{"formula": "Ta5W", "sg": "Cmmm, #65", "xc": "r2SCAN meta-GGA", "density [g/cm³]": 17.08, "mean distance to the nearest neighbour [Å]": 2.810, "lattice constant a [Å]": 4.634, "lattice constant b [Å]": 13.99, "lattice constant c [Å]": 3.265, "mean distance from the W site to its 8 nearest neighbours [Å]": 2.809}
{"formula": "ZnAlSbS", "sg": "R3m, #160", "xc": "r2SCAN meta-GGA", "density [g/cm³]": 4.139, "mean distance to the nearest neighbour [Å]": 2.423, "lattice constant a [Å]": 4.151, "lattice constant c [Å]": 19.86, "mean distance from the Sb site to its 4 nearest neighbours [Å]": 2.592}
{"formula": "FePt2In", "sg": "P4/mmm, #123", "xc": "r2SCAN meta-GGA", "remark": "not the ground state", "density [g/cm³]": 14.83, "mean distance to the nearest neighbour [Å]": 2.728, "lattice constant a [Å]": 2.890, "lattice constant c [Å]": 7.517, "mean distance from the In site to its 12 nearest neighbours [Å]": 2.883}
{"formula": "BaSr2I6", "sg": "R-3m, #166", "xc": "r²SCAN+rVV10", "density [g/cm³]": 4.198, "mean distance to the nearest neighbour [Å]": 3.340, "lattice constant a [Å]": 4.866, "lattice constant c [Å]": 62.15, "mean distance from the Sr site to its 6 nearest neighbours [Å]": 3.304}
{"formula": "Rb2KPdCl5F", "sg": "Cm, #8", "xc": "r2SCAN meta-GGA", "density [g/cm³]": 3.113, "mean distance to the nearest neighbour [Å]": 2.477, "lattice constant a [Å]": 9.437, "lattice constant b [Å]": 11.10, "lattice constant c [Å]": 6.756, "β of the conventional cell [°]": 129.4}
{"formula": "Ta2Cu", "sg": "I4/mcm, #140", "xc": "r2SCAN meta-GGA", "density [g/cm³]": 14.86, "mean distance to the nearest neighbour [Å]": 2.576, "lattice constant a [Å]": 6.295, "lattice constant c [Å]": 4.799, "mean distance from the Cu site to its 10 nearest neighbours [Å]": 2.611}
{"formula": "Li2CrOCl5", "sg": "Cm", "xc": "HSE06 hybrid DFT", "density [g/cm³]": 2.095, "mean distance to the nearest neighbour [Å]": 2.104, "lattice constant a [Å]": 6.658, "lattice constant b [Å]": 10.98, "lattice constant c [Å]": 6.277, "β of the conventional cell [°]": 116.5}
{"formula": "HfTi2Se6", "sg": "R-3, #148", "xc": "r²SCAN+D3(BJ)", "density [g/cm³]": 6.007, "mean distance to the nearest neighbour [Å]": 2.571, "lattice constant a [Å]": 6.261, "lattice constant c [Å]": 18.27, "mean distance from the Hf site to its 6 nearest neighbours [Å]": 2.641}